First-principles data

Calculations on Al$_2$NiSc$_2$Si$_4$ (I4/mmm) with DFT-r2SCAN yield a ΔH$_f$ of -0.25 eV/atom.
Calculations on Cs2HfTe3 (Ima2) with DFT-PBE yield a ΔH$_f$ of -1.02 eV/atom.
Calculations on La2ZnSi2 (P63/mmc) with DFT-r2SCAN yield a ΔH$_f$ of -0.67 eV/atom.
With LAK, we obtain for Li4MgP2 (R3m) a ΔH$_f$ of -0.78 eV/atom.